DFT results

Crystal; System; Theory; Remark; ΔBE(F 1s) vs. F bonded to Si in SiF4(g) [eV]
uncovered (111) face of In2O3 in its bixbyite form; "F atom (in F3Si; bonded to Si; one of 3 alike) of reacted SiF4 (split into F3Si (on O) and F (on In)), coverage 0.56 per nm²"; PBEsol ΔSCF on r2SCAN+rVV10 geometries; "not checked against measurements; other products may be lower"; -2.40